Computed values

| Compound | Symmetry | Functional | Electronic contribution to the dielectric constant from r2SCAN |
|---|---|---|---|
| magnesium beryllium sulfide (MgBeS$_{2}$) | I$\bar{4}$2d, tetragonal | DFT-r2SCAN | 4.37 |